Calculated properties

Crystal, Space group, Functional, Result
Na2InGaS4, Amm2, sX-LDA, theoretical energy gap 2.06 eV
Sn5Ge2C3, R3m, MACE-MPA-0 (machine-learned potential), heat of formation 0.52 eV atom⁻¹